Simulation summary

Ba2SrTeO6 (R-3); DFT (r2SCAN); depth of the electron polaron state below the conduction band minimum: 2.34 eV; stabilization energy due to electron self-trapping: 0.79 eV; energy gain from electron self-localization on a metal or metalloid atom: 0.79 eV
Ba2ZnMoO6 (Fm-3m); DFT (r2SCAN); depth of the electron polaron state below the conduction band minimum: 1.18 eV; stabilization energy due to electron self-trapping: 0.36 eV
scheelite-type strontium molybdate; DFT (r2SCAN); depth of the electron polaron state below the conduction band minimum: 1.76 eV; stabilization energy due to electron self-trapping: 0.76 eV
CaWO4 (I41/a); DFT (r2SCAN); depth of the electron polaron state below the conduction band minimum: 1.87 eV; stabilization energy due to electron self-trapping: 0.82 eV
BaTeO3 (P21/m); DFT (r2SCAN); depth of the electron polaron state below the conduction band minimum: 1.33 eV; stabilization energy due to electron self-trapping: 0.51 eV; energy gain from electron self-localization on a metal or metalloid atom: 0.51 eV
barium tin sulfide (BaSnS3) (Pnma); DFT (r2SCAN); depth of the electron polaron state below the conduction band minimum: 0.53 eV; stabilization energy due to electron self-trapping: 0.11 eV; energy gain from electron self-localization on a metal or metalloid atom: 0.11 eV
barium thulium bismuth oxide (Ba2TmBiO6) (R-3); DFT (r2SCAN); depth of the electron polaron state below the conduction band minimum: 1.36 eV; stabilization energy due to electron self-trapping: 0.38 eV
bismuth sodium titanate (R3); DFT (r2SCAN); depth of the electron polaron state below the conduction band minimum: 0.93 eV; stabilization energy due to electron self-trapping: 0.35 eV; energy gain from electron self-localization on a metal or metalloid atom: 0.35 eV
cesium molybdenum oxide (Cs2Mo3O10) (C2/c); DFT (r2SCAN); depth of the electron polaron state below the conduction band minimum: 1.80 eV; stabilization energy due to electron self-trapping: 0.80 eV
potassium dititanate (C2/m); DFT (r2SCAN); depth of the electron polaron state below the conduction band minimum: 1.39 eV; stabilization energy due to electron self-trapping: 0.51 eV; energy gain from electron self-localization on a metal or metalloid atom: 0.51 eV
bismuth molybdenum oxide (Bi28Mo2O47) (P1); DFT (r2SCAN); depth of the electron polaron state below the conduction band minimum: 1.46 eV; stabilization energy due to electron self-trapping: 0.68 eV
cesium tetratellurite (I-42d); DFT (r2SCAN); depth of the electron polaron state below the conduction band minimum: 2.11 eV; stabilization energy due to electron self-trapping: 0.58 eV
berlinite-type gallium orthophosphate; DFT (r2SCAN); depth of the electron polaron state below the conduction band minimum: 2.75 eV; stabilization energy due to electron self-trapping: 0.41 eV
lanthanum molybdenum oxide (La2MoO6) (I-42m); DFT (r2SCAN); depth of the electron polaron state below the conduction band minimum: 2.06 eV; stabilization energy due to electron self-trapping: 0.89 eV
LuTaO4 (P2/c); DFT (r2SCAN); depth of the electron polaron state below the conduction band minimum: 1.41 eV; stabilization energy due to electron self-trapping: 0.56 eV
K2TiO3 (Cmcm); DFT (r2SCAN); depth of the electron polaron state below the conduction band minimum: 1.58 eV; stabilization energy due to electron self-trapping: 0.59 eV; Ti-site electron polaron level below the conduction band edge: 1.58 eV